Computed values

Calculations on an added Si atom (bonded to 4 O at 1.61 to 1.70 Å; 2.3 Å into the amorphous InGaZn4O7 from the interface) at Si on Zn's site with added H (charge +3; 3.7 Å into the amorphous InGaZn4O7 from the interface) in a stack of HfO2 on InGaZn4O7 (both amorphous) with HSE06 ΔSCF (remark: atoms' shifts narrowly missed their lab check; one small model of the interface; includes a wider rearrangement of the stack) yield a Si 2p BE vs. amorphous InGaZn4O7 VBM (calibrated to one measured line) of 100.72 eV.

Calculations on a Si atom (bonded to 3 O at 1.63 to 1.68 Å and 1 N at 1.65 Å; bonded to the added N; 4.6 Å into the amorphous SiO2 from the electrode's outer plane) at N on O's site (4.4 Å into the amorphous SiO2 from the electrode's outer plane) in a stack of Ru(0001)/a-SiO2/Ru(0001) (+1.1 O/nm²) with r2SCAN ΔSCF (remark: atoms' shifts narrowly missed their lab check; one small model of the interface; the oxide's binding energies are probably too high) yield a Si 2p XPS peak position in binding energy (E_F = 0, calibrated to one measured peak) of 100.92 eV.